Computed values

Crystal & Space group & System & Method & Remark & Result \\
\hline
beta-Ga2O3 & C2/m & Be on Ga's site next to Ti on Ga's site & r2SCAN & - & E$_b$ (energy released on pairing) for (Be$_{Ga}$–Ti$_{Ga}$)$^{+}$ from Be$_{Ga}^{0}$ + Ti$_{Ga}^{+}$ 0.15 eV; E$_b$ (energy released on pairing) for (Be$_{Ga}$–Ti$_{Ga}$)$^{0}$ from Be$_{Ga}^{-}$ + Ti$_{Ga}^{+}$ 0.63 eV; E$_b$ (energy released on pairing) for (Be$_{Ga}$–Ti$_{Ga}$)$^{-}$ from Be$_{Ga}^{-}$ + Ti$_{Ga}^{0}$ 0.09 eV \\
monoclinic hafnia & - & Sc$_{Hf}$-Cu$_{i}$ associate & HSE06 & - & E$_b$ (energy released on pairing) for E$_F$ at midgap 0.51 eV; E$_b$ (energy released on pairing) for E$_F$ at the CBM 0.12 eV; E$_b$ (energy released on pairing) for neutral defects 4.95 eV \\
h-boron nitride & - & Mg$_{B}$-V$_{B}$ associate & r2SCAN & Mg_B–v_B(-2) may not be converged; Mg_B–v_B can rearrange into a lower defect; v_B can rearrange into a lower defect & E$_b$ (energy released on pairing) for (Mg$_{B}$–V$_{B}$)$^{2-}$ from Mg$_{B}^{-}$ + V$_{B}^{-}$ 1.55 eV \\
zinc-blende gallium phosphide & - & S$_{P}$-V$_{P}$ associate & HSE06 & the host may rearrange around S_P–v_P(0); S_P–v_P can rearrange into a lower defect; v_P can rearrange into a lower defect & E$_b$ (energy released on pairing) for (S$_{P}$–V$_{P}$)$^{0}$ from S$_{P}^{+}$ + V$_{P}^{-}$ 0.60 eV \\
carbon & Fd-3m, No. 227 & N$_{C}$-O$_{C}$ associate & HSE06 & - & E$_b$ (energy released on pairing) for E$_F$ at the VBM 0.91 eV; E$_b$ (energy released on pairing) for E$_F$ at midgap 3.54 eV; E$_b$ (energy released on pairing) for E$_F$ at the CBM 3.28 eV; E$_b$ (energy released on pairing) for neutral defects 4.33 eV \\
low quartz (silica) & - & C$_{O}$-Hf$_{Si}$ associate & HSE06 & C_O–Hf_Si(+4) can rearrange into a lower defect; C_O–Hf_Si(+4) has rearranged away from the named sites; C_O–Hf_Si(+4) may not be converged; the host may rearrange around C_O–Hf_Si(+4) & E$_b$ (energy released on pairing) for E$_F$ at the VBM 2.45 eV \\
w-aluminum nitride & - & Ga$_{Al}$-H$_{i}$ associate & HSE06 & - & E$_b$ (energy released on pairing) for (Ga$_{Al}$–H$_{i}$)$^{+}$ from Ga$_{Al}^{0}$ + H$_{i}^{+}$ 0.00 eV; E$_b$ (energy released on pairing) for (Ga$_{Al}$–H$_{i}$)$^{-}$ from Ga$_{Al}^{0}$ + H$_{i}^{-}$ 0.04 eV \\
diamond cubic silicon & Fd-3m, No. 227 & B$_{Si}$-F$_{i}$ associate & r2SCAN & - & E$_b$ (energy released on pairing) for (B$_{Si}$–F$_{i}$)$^{0}$ from B$_{Si}^{-}$ + F$_{i}^{+}$ 0.63 eV \\
monoclinic zirconium dioxide & - & Mg$_{Zr}$-Si$_{Zr}$ associate & r2SCAN & - & E$_b$ (energy released on pairing) for (Mg$_{Zr}$–Si$_{Zr}$)$^{2-}$ from Mg$_{Zr}^{2-}$ + Si$_{Zr}^{0}$ 0.53 eV \\
HfZrO4 & Pc & Ta on Hf's site next to Y on Zr's site, an ordered alloy & HSE06 & some electrons of Ta_Hf–Y_Zr(-4) may be the host's own; some electrons of Ta_Hf(-3) may be the host's own & E$_b$ (energy released on pairing) for (Ta$_{Hf}$–Y$_{Zr}$)$^{4-}$ from Ta$_{Hf}^{3-}$ + Y$_{Zr}^{-}$ -0.29 eV \\
quartz-type germania & - & Hf$_{Ge}$-Hf$_{Ge}$ associate & r2SCAN & - & E$_b$ (energy released on pairing) for (Hf$_{Ge}$–Hf$_{Ge}$)$^{0}$ from Hf$_{Ge}^{0}$ + Hf$_{Ge}^{0}$ -0.13 eV \\
hafnon (hafnium silicate) & - & V$_{Si}$-H$_{i}$ associate & r2SCAN & the host may rearrange around v_Si–H_i(0); v_Si can rearrange into a lower defect & E$_b$ (energy released on pairing) for (V$_{Si}$–H$_{i}$)$^{0}$ from V$_{Si}^{-}$ + H$_{i}^{+}$ 2.74 eV \\
cubic yttria & Ia-3, No. 206 & Ge$_{Y}$-O$_{i}$ associate & HSE06 & some electrons of Ge_Y(-3) may be the host's own & E$_b$ (energy released on pairing) for E$_F$ at the CBM -1.10 eV \\
corundum (aluminum oxide) & - & C$_{Al}$-Cl$_{O}$ associate & PBE0 & C_Al–Cl_O can rearrange into a lower defect & E$_b$ (energy released on pairing) for (C$_{Al}$–Cl$_{O}$)$^{2+}$ from C$_{Al}^{+}$ + Cl$_{O}^{+}$ 0.81 eV; E$_b$ (energy released on pairing) for (C$_{Al}$–Cl$_{O}$)$^{+}$ from C$_{Al}^{0}$ + Cl$_{O}^{+}$ 1.48 eV; E$_b$ (energy released on pairing) for (C$_{Al}$–Cl$_{O}$)$^{0}$ from C$_{Al}^{-}$ + Cl$_{O}^{+}$ 1.81 eV \\
4H-silicon carbide & - & V$_{Si}$-O$_{i}$ associate & HSE06 & v_Si–O_i(-2) can rearrange into a lower defect; v_Si–O_i can rearrange into a lower defect; v_Si(-4) may not be converged; v_Si can rearrange into a lower defect & E$_b$ (energy released on pairing) for E$_F$ at the CBM 0.63 eV \\
rutile tin dioxide & - & In$_{Sn}$-Zn$_{Sn}$ associate & r2SCAN & the host may rearrange around In_Sn–Zn_Sn(-1) & E$_b$ (energy released on pairing) for (In$_{Sn}$–Zn$_{Sn}$)$^{-}$ from In$_{Sn}^{-}$ + Zn$_{Sn}^{0}$ 0.08 eV \\